Calculated properties

formula & space group & method & electronic DOS in a window of about ±0.2 eV centered on the Fermi energy [states/eV per atom] & avg. Fermi velocity vF [10⁵ m/s] \\
\hline
TiNbMg & Imm2 & hybrid DFT (HSE06) & 0.479 & 4.462 \\